Calculated properties

Task: estimate the HISS result for C$_8$H$_{16}$N$_2$O$_8$S$_2$ (P$\bar{1}$, #2) (remark: doubtful).
Answer: hole eff. mass (directional harmonic avg.) 7.944 mₑ